Calculated properties

formula & space group & method & result \\
\hline
LiPaMoO4 & C2/m & r²SCAN+U & density-of-states mass of conduction electrons 8.0 m_e; effective density of states in the conduction band at 300 K 5.7e+20 cm⁻³; energy distance to the next-lowest conduction band with the same spin orientation 0.08 eV; hole eff. mass 7.4 m_e; density-of-states mass md* for holes 11 m_e; effective valence band density of states (300 K) 8.9e+20 cm⁻³ \\
monoclinic SrCoPuO5 & C2/c, monoclinic & r²SCAN+U & density-of-states mass of conduction electrons 2.2 m_e; effective density of states in the conduction band at 300 K 8.3e+19 cm⁻³; energy distance to the next-lowest conduction band with the same spin orientation 0.14 eV; energy separation to the opposite-spin conduction band minimum 0.69 eV; hole eff. mass 13 m_e; density-of-states mass md* for holes 11 m_e \\